Computed values

| Compound | System | Method | Remark | ²⁹Si isotropic hf coupling (A_xx + A_yy + A_zz)/3 [MHz] | b(²⁹Si) (A∥ = a + 2b) [MHz] |
|---|---|---|---|---|---|
| 4H-SiC | native silicon interstitial (Si_i), 4H polytype, charge +1, spin 1/2, about C1 symmetry, nucleus: Si with 3 C at 1.84 to 1.86 Å and 6 Si at 2.31 to 2.36 Å, part of the defect, 2.36 Å from the atom with the most spin | PBEsol on HSE06 geometries | this charge is never the stable one; probably depends on the cell's size; sensitive to the k-mesh; the isotropic part lacks core polarization | -18.5 | -2.59 |
| diamond cubic Si | tellurium–selenium complex (Te_Si–Se_Si), charge +1, spin 1/2, about C3v symmetry, nucleus: Si with 3 Si at 2.33 to 2.34 Å and 1 Se at 2.41 Å, with the most spin, mean of 3 alike | PBEsol on HSE06 geometries | probably depends on the cell's size; sensitive to the k-mesh; the isotropic part lacks core polarization | -12.2 | -8.16 |